1. GaAs(110) with one OH on each surface Ga atom and one H on each surface As atom, surface O atom (bonded to Ga, and to Si of the adsorbate; 0.1 Å below the adsorbate-free surface's top heavy atom) beside the adsorbed product of the step O-H* + SiH3(NiPr2) → O-SiH3* + HNiPr2, coverage 0.74 per nm²: r²SCAN+rVV10 (remark: the surface is metastable, as it has a lower form; the product may have lower forms) O-Ga bond distance 1.82 Å, interatomic distance of the O-Si bond (substrate to adsorbate) 1.62 Å